Crystal, Space group, Method, Adsorption energy of H2O by r2SCAN [eV], Adsorption energy of NH3 by r2SCAN [eV], Adsorption energy of H2O less that of NH3 by r2SCAN [eV]
SmRh₃(0001), P6₃/mmc, DFT (r2SCAN), -0.92, -0.92, 0.00